Computed values

When an O atom (neighbours Zn at 1.92 Å (which has 4 O), Zn at 1.95 Å (4 O), Zn at 1.99 Å (4 O), Zn at 2.03 Å (4 O); 3.13 Å from the defect) at an O vacancy (charge +2; the missing O was bonded to 2 In and 2 Zn; nearest metals In at 2.2 Å, In at 2.4 Å, Zn at 2.7 Å, Zn at 2.9 Å and Zn at 3.1 Å) in melt-quenched amorphous InGaZnO4 (quench rate 270 K/ps) (1 eV broadening, energy scale calibrated to ZnO's measured peak) is calculated with r2SCAN with half a core hole (remark: such values missed their lab check; a learned potential made the glass), the onset of the O K-edge absorption (where the cross-section reaches 0.25 Mb) is 532.57 eV, the centroid of the O K-edge absorption (over 528 to 548 eV) is 538.82 eV, the peak energy of the O K-edge absorption (1st of 2 peaks) is 535.8 eV and the peak energy of the O K-edge absorption (2nd of 2 peaks) is 540.6 eV.
We ran PBEsol on HSE06 geometries on O-site N paired with a F interstitial defect (N_O–F_i) in α-quartz silica (space group P3_221) (charge +1, spin 1/2, about C1 symmetry, nucleus: F with 1 N at 1.33 Å, part of the defect, 1.33 Å from the atom with the most spin) (remark: in a test radical the isotropic part was over 25% off the all-electron value) and found that its isotropic ¹⁹F hyperfine coupling a is 72.7 MHz and its axial ¹⁹F hyperfine coupling b (A∥ = a + 2b) is 352 MHz.